First-principles data

Within HSE06 hybrid DFT, BaAu$_{4}$In$_{6}$ in P$\bar{6}$m2 (remark: doubtful) is found to have a density of states within about 0.4 eV of the Fermi level of 0.345 states/eV per atom. Within r2SCAN meta-GGA, a lead-on-aluminum substitution in Ca$_{2}$Pd$_{4}$AlGe$_{3}$ in P$\bar{4}$m2 (1/4 substitution) is found to have a density of states within about 0.4 eV of the Fermi level of 0.476 states/eV per atom. Within HSE12, a neutral Sn vacancy (9-fold site) in Y3NiSn5 in P31m (27-atom cell) is found to have a density of states within about 0.4 eV of the Fermi level of 0.413 states/eV per atom. The neutral niobium vacancy (site 3 of 3) in TaNbCN in P3m1 (48-atom simulation cell) was studied in r2SCAN+SOC, where its density of states within about 0.4 eV of the Fermi level equals 0.336 states/eV per atom.